Simulation summary

PBEsol ΔSCF on HSE06 geometries run on pseudomorphic Al0.25Ga0.75N/GaN(0001), N atom (bonded to 4 Ga at 1.93 to 1.97 Å; 3.2 Å from the defect's centre; 3.6 Å into the GaN from the interface at the N face (000-1) of GaN) at an N vacancy (charge +1; 3.6 Å into the GaN from the interface at the N face (000-1) of GaN) in a stack (remark: atoms' shifts narrowly missed their lab check; one small model of the interface; the alloy is an ordered stand-in) finished: N 1s chemical shift relative to the same atom in the absence of the defect = 0.36 eV, N 1s ΔBE, initial-state part (with defect minus without, same atom) = 0.45 eV, screening part of the defect-induced N 1s core-level shift (same atom, with vs. without the defect) = -0.09 eV